When the B impurity in the coherent twin boundary (Σ3 [1-10](111) symmetric tilt) of FCC Cu (interstitial dopant, areal concentration 3.01×10¹⁸ m⁻²) is calculated with r²SCAN (remark: the solute's site lies off the boundary plane), the nearest-neighbor B-Cu distance (shortest) is 1.94 Å, the net atomic charge of the B solute from Bader analysis is -0.26 e and the GB expansion along the plane normal, referenced to the clean GB is 0.22 Å.
We ran r²SCAN on B at an interstitial site of the (101)[010] STGB in θ-CuAl<sub>2</sub> (4.34 solutes per nm² of boundary) (remark: a lower structure of the clean boundary exists; the solute changed the boundary's structure) and found that its nearest-neighbor B-Cu distance (shortest) is 2.16 Å, its nearest-neighbor B-Al distance (shortest) is 2.17 Å, its net atomic charge of the B solute from Bader analysis is -2.45 e and its GB expansion along the plane normal, referenced to the clean GB is 0.18 Å.